Calculated properties

Task: estimate the hybrid DFT (HSE06) result for a (10-1)-oriented surface of C<sub>18</sub>H<sub>10</sub>Cl<sub>8</sub>CuF<sub>4</sub>N<sub>2</sub>S<sub>2</sub> (P-1) (terminated by H over Cl, from the bulk band edges).
Answer: IP 6.5 eV

Q: What does DFT (r2SCAN) give for a (100)-oriented surface of cubic WO<sub>3</sub> (terminated by a half-occupied layer of O over WO<sub>2</sub>, from the bulk band edges)?
A: The IP is 7.3 eV.

Task: estimate the DFT (r2SCAN) result for the (100) surface of BaCu2O2 (I41/amd) (ending in half a plane of Cu over BaCuO2, from the bulk band edges).
Answer: IP 3.5 eV

Task: estimate the r²SCAN+rVV10 result for a (100)-oriented surface of Cd<sub>2</sub>TeSe (P-4m2) (terminated by a half-occupied layer of CdTe over CdSe, from the bulk band edges).
Answer: CBM depth below vacuum 4.9 eV

Task: estimate the r²SCAN+rVV10 with HSE06 band edges result for fluorine on the tellurium site (FTe) in InMgCuTe<sub>3</sub> (Cm) (Wyckoff position 2a at (0.84, 0, 0.6), chemical potentials most favourable to the defect).
Answer: formation energy with the Fermi level at midgap 1.98 eV

Task: estimate the r²SCAN with HSE06 band edges result for Si on B's site in Mg3BN3 (P63/mmc).
Answer: no. of unpaired e⁻ (charge +1) 0.00, no. of unpaired e⁻ (charge 0) 1 and no. of unpaired e⁻ (charge -1) 0.00

Q: What does r²SCAN with HSE06 band edges give for a cadmium vacancy (VCd) in Zn<sub>3</sub>CdO<sub>4</sub> (Pmn2<sub>1</sub>) (growth conditions most conducive to defect formation)?
A: The energy of formation for net charge +2 with the electron chemical potential at the VBM is 3.75 eV, the energy of formation for net charge +1 with the electron chemical potential at the VBM is 4.07 eV, the energy of formation for net charge -1 with the electron chemical potential at the VBM is 4.82 eV and the energy of formation for net charge -2 with the electron chemical potential at the VBM is 6.03 eV.

Q: What does DFT (r2SCAN) give for a (100)-oriented surface of B2 TlSm (terminated by a half-occupied layer of Sm over Tl)?
A: The outward displacement of the outermost Sm atoms relative to the slab centre is -0.35 Å.